Calculated properties

## PbFI/MoSi2N4 van der Waals heterostructure
r2SCAN+rVV10 results
E_b: 14.1 meV Å⁻²
van der Waals gap: 3.53 Å
interfacial dipole step ΔV: 0.0435 eV

## BiClTe/GaS van der Waals heterostructure
r2SCAN+rVV10 results
E_b: 11.7 meV Å⁻²
van der Waals gap: 3.61 Å
interfacial dipole step ΔV: 0.0227 eV

## ZrSeS/MoxW1−xSe2 (x = 0.25) van der Waals heterostructure
r2SCAN+rVV10 results
E_b: 15.6 meV Å⁻²
van der Waals gap: 3.40 Å
interfacial dipole step ΔV: 0.0944 eV

## TeO2 on TiNBr
r2SCAN+rVV10 results
E_b: 12.4 meV Å⁻²
van der Waals gap: 3.10 Å
interfacial dipole step ΔV: 0.00114 eV

## MoS2/WSSe van der Waals heterostructure
r2SCAN+rVV10 results
E_b: 18.0 meV Å⁻²
van der Waals gap: 3.49 Å
interfacial dipole step ΔV: 0.0776 eV

## WTeS on Mo0.25W0.75Te2
r2SCAN+rVV10 results
E_b: 17.8 meV Å⁻²
van der Waals gap: 3.60 Å
interfacial dipole step ΔV: 0.135 eV

## MoSe2/MoxW1−xTe2 (x = 0.25) van der Waals heterostructure
r2SCAN+rVV10 results
E_b: 17.4 meV Å⁻²
van der Waals gap: 3.69 Å
interfacial dipole step ΔV: 0.0938 eV

## PtSSe/PdS2 van der Waals heterostructure
r2SCAN+rVV10 results
E_b: 15.9 meV Å⁻²
van der Waals gap: 3.27 Å
interfacial dipole step ΔV: 0.0535 eV

## MoS2/PtTe2 van der Waals heterostructure
r2SCAN+rVV10 results
E_b: 16.0 meV Å⁻²
van der Waals gap: 3.57 Å
interfacial dipole step ΔV: 0.0937 eV

## WSeS/MoxW1−xS2 (x = 0.5) van der Waals heterostructure
r2SCAN+rVV10 results
E_b: 17.7 meV Å⁻²
van der Waals gap: 3.41 Å
interfacial dipole step ΔV: -0.0152 eV

## MoSeS on HgI2
r2SCAN+rVV10 results
E_b: 11.4 meV Å⁻²
van der Waals gap: 3.53 Å
interfacial dipole step ΔV: 0.0319 eV

## Bi2Te2Se/WSe2 van der Waals heterostructure
r2SCAN+rVV10 results
E_b: 15.3 meV Å⁻²
van der Waals gap: 3.62 Å

## PtTeS on HfSSe
r2SCAN+rVV10 results
E_b: 14.6 meV Å⁻²
van der Waals gap: 3.32 Å
interfacial dipole step ΔV: 0.106 eV

## MoTeS/PtSeTe van der Waals heterostructure
r2SCAN+rVV10 results
remark: unreliable, as it has next to no gap
E_b: 16.7 meV Å⁻²
van der Waals gap: 3.49 Å
interfacial dipole step ΔV: 0.259 eV

## TeO2/SnS2 van der Waals heterostructure
r2SCAN+rVV10 results
E_b: 13.5 meV Å⁻²
van der Waals gap: 3.12 Å
interfacial dipole step ΔV: -0.0300 eV

## HfSSe/MoSeTe van der Waals heterostructure
r2SCAN+rVV10 results
remark: unreliable, as it has next to no gap
E_b: 15.8 meV Å⁻²
van der Waals gap: 3.67 Å
interfacial dipole step ΔV: 0.156 eV

## Sb2Te3/GeH van der Waals heterostructure
r2SCAN+rVV10 results
E_b: 9.07 meV Å⁻²
van der Waals gap: 2.78 Å
interfacial dipole step ΔV: -0.00168 eV

## MoO3 on MoSe2
r2SCAN+rVV10 results
remark: unreliable, as it has next to no gap
E_b: 12.3 meV Å⁻²
van der Waals gap: 3.01 Å

## WSSe/PtSSe van der Waals heterostructure
r2SCAN+rVV10 results
E_b: 16.2 meV Å⁻²
van der Waals gap: 3.56 Å
interfacial dipole step ΔV: -0.0693 eV

## ZrS2/MoxW1−xS2 (x = 0.25) van der Waals heterostructure
r2SCAN+rVV10 results
E_b: 15.9 meV Å⁻²
van der Waals gap: 3.31 Å
interfacial dipole step ΔV: 0.0702 eV

## PtSTe/PtS2 van der Waals heterostructure
r2SCAN+rVV10 results
E_b: 15.3 meV Å⁻²
van der Waals gap: 3.55 Å
interfacial dipole step ΔV: -0.317 eV

## WSe2/PtSe2 van der Waals heterostructure
r2SCAN+rVV10 results
E_b: 16.1 meV Å⁻²
van der Waals gap: 3.54 Å
interfacial dipole step ΔV: -0.104 eV

## Mo0.75W0.25Se2 on WS2
r2SCAN+rVV10 results
E_b: 17.6 meV Å⁻²
van der Waals gap: 3.51 Å
interfacial dipole step ΔV: -0.0132 eV

## BiTeI/GaS van der Waals heterostructure
r2SCAN+rVV10 results
E_b: 11.2 meV Å⁻²
van der Waals gap: 3.61 Å
interfacial dipole step ΔV: 0.0146 eV

## ZrS2/MoTe2 van der Waals heterostructure
r2SCAN+rVV10 results
remark: unreliable, as it has next to no gap
E_b: 15.8 meV Å⁻²
van der Waals gap: 3.57 Å
interfacial dipole step ΔV: 0.242 eV

## PtSe2 on MoS2
r2SCAN+rVV10 results
E_b: 16.0 meV Å⁻²
van der Waals gap: 3.45 Å
interfacial dipole step ΔV: -0.0319 eV

## GaS/PdS2 van der Waals heterostructure
r2SCAN+rVV10 results
E_b: 13.7 meV Å⁻²
van der Waals gap: 3.32 Å
interfacial dipole step ΔV: -0.0543 eV

## PtTeS/MoxW1−xSe2 (x = 0.5) van der Waals heterostructure
r2SCAN+rVV10 results
remark: unreliable, as it has next to no gap
E_b: 16.5 meV Å⁻²
van der Waals gap: 3.34 Å
interfacial dipole step ΔV: 0.239 eV

## ZrS2/HfSeS van der Waals heterostructure
r2SCAN+rVV10 results
E_b: 13.6 meV Å⁻²
van der Waals gap: 3.30 Å
interfacial dipole step ΔV: 0.0327 eV

## SiH on PtTeSe
r2SCAN+rVV10 results
E_b: 8.81 meV Å⁻²
van der Waals gap: 2.71 Å
interfacial dipole step ΔV: -0.0810 eV

## WTe2/PtSTe van der Waals heterostructure
r2SCAN+rVV10 results
E_b: 15.7 meV Å⁻²
van der Waals gap: 3.90 Å
interfacial dipole step ΔV: -0.0244 eV

## SnS on SnSe
r2SCAN+rVV10 results
E_b: 22.5 meV Å⁻²
van der Waals gap: 3.24 Å
interfacial dipole step ΔV: -0.0309 eV